Calculated properties

[PBEsol on r2SCAN geometries] Ru in P6₃/mmc, no. 194, Pd solute atom at an Ru lattice site near the I1 SF on (0001) (remark: not checked against measurements; the reference site may not be converged): ΔE_seg (site adjacent to the fault plane, nearest position, negative = segregation favored) = -0.269 eV
[HSE06 ΔSCF on r2SCAN geometries] a-InGaZnO₄, O atom (neighbours Ga at 1.80 Å (which has 4 O), Zn at 1.91 Å (4 O), In at 2.18 Å (5 O)), undefected host, quenched structure no. 1 (remark: not checked against measurements; a learned potential made the glass): O 1s core-level shift (CLS) from the mean O binding energy in the pristine film = 0.14 eV
[RPBE//rev-vdW-DF2] CHCHCH* → CHCHC* + H* on Hf/N-terminated HfN(100) (remark: the program warned about an electronic state; a much lower path may exist): activation energy (E_a) relative to the adsorbed reactant state = 1.80 eV
[r2SCAN+rVV10] free-standing (100) film of 3 cation layers cut from body-centred tetragonal (P42/mnm) ZnO, pristine surface, indexed using lattice parameters 5.5, 5.5 and 3.3 Å (remark: this method missed its lab check): percent change in the distance between cation planes 1 and 2 with respect to the bulk (counting inward from each surface and averaging the two) = -5.9 %